r²SCAN gives hexagonal CsSc$_2$Zr$_2$N$_5$ [P6$_3$/mmc] an elongation ratio of the Wulff shape of 1, an area fraction of the dominant facet family in the Wulff shape of 87 % and a Wulff-shape surface energy Σγ_hkl A$_{hkl}$/ΣA_hkl of 0.38 J/m2. HSE predicts that Al3HS4 [C2] has a calculated smallest direct gap of 3.42 eV.